DFT results

[r2SCAN+rVV10, averaged at 300 K] tetragonal Zn₂SiO₄ (I4̄2d): mean hole mass = 5.01 mₑ
[r2SCAN+rVV10, without spin-orbit coupling, averaged at 300 K, over all directions] tetragonal Ga₂S₃ (I4̄): mean hole mass = 9.61 mₑ
[r2SCAN+rVV10, averaged at 300 K] monoclinic SiBAsO₆ (C2): mean hole mass = 9.12 mₑ
[r2SCAN, without spin-orbit coupling, averaged at 300 K, over all directions] orthorhombic SrZnO₂ (Pnma): mean hole mass = 2.21 mₑ
[r2SCAN, averaged at 300 K, over all directions] monoclinic Na₂BeSiSe₄ (Pc): mean hole mass = 1.07 mₑ
[r2SCAN+rVV10, without spin-orbit coupling, averaged at 300 K, over all directions] Cs2AgYCl6 (Fm-3m): mean hole mass = 1.22 mₑ
[r2SCAN+rVV10, without spin-orbit coupling, averaged at 300 K, over all directions] rhombohedral Ca₃MoO₆ (R3̄): mean hole mass = 5.15 mₑ
[a calculation of effective masses (r2SCAN on HSE06's structure, without spin-orbit coupling)] Ba2Ge3SiO10 (P21): mean hole mass = 19.91 mₑ, hole mass in the lightest direction = 10.50 mₑ, density-of-states mass of the holes = 12.16 mₑ, holes' distance to the next band at their edge = 0.05 eV, holes' least distance to the next band, among the states near their edge = 0.00 eV, distance from the holes' edge to the other spin's = 0.00 eV
[r2SCAN+rVV10, without spin-orbit coupling, averaged at 300 K, over all directions] zinc-blende BeTe: mean hole mass = 0.41 mₑ
[r2SCAN+rVV10, without spin-orbit coupling, averaged at 300 K, over all directions] tetragonal LiBaTeF (P4/nmm): mean hole mass = 0.87 mₑ
[r2SCAN+rVV10, averaged at 300 K] hexagonal CF (P6₃mc): mean hole mass = 1.07 mₑ
[r2SCAN, averaged at 300 K, over all directions] Mg2SiO4 (Fd-3m): mean hole mass = 4.23 mₑ
[r2SCAN+rVV10, averaged at 300 K] tetragonal InGeAsO₆ (P4₂nm): mean hole mass = 1.75 mₑ
[r2SCAN+rVV10, without spin-orbit coupling, averaged at 300 K, over all directions] monoclinic LiBiTiO₄ (P2₁/c): mean hole mass = 2.31 mₑ
[r2SCAN+U, without spin-orbit coupling, averaged at 300 K, over all directions] triclinic Mg₄CoV₃P₁₆O₄₈ (P1̄): mean hole mass = 12.08 mₑ
[r2SCAN, without spin-orbit coupling, averaged at 300 K, over all directions] monoclinic NaBiTiO₄ (P2₁/c): mean hole mass = 2.43 mₑ
[r2SCAN+rVV10, averaged at 300 K] Pb4Zr3TiO12 (I4mm): mean hole mass = 0.63 mₑ
[r2SCAN+rVV10, averaged at 300 K] monoclinic Li₂TiSnO₂(AsO₄)₂ (P2₁/m): mean hole mass = 5.08 mₑ
[r2SCAN+rVV10, averaged at 300 K] HgF2 (P42/mnm): mean hole mass = 1.99 mₑ
[r2SCAN, averaged at 300 K, over all directions] monoclinic LiCuBeAl₂S₅ (P2₁): mean hole mass = 2.67 mₑ